Calculated properties

InNa2BS4 [I-4] was studied in RPA@r2SCAN, where its enthalpy of formation equals -1.0 eV per atom.
magnesium orthogermanate [P-3m1] was studied in PBEsol, where its static relative permittivity equals 8.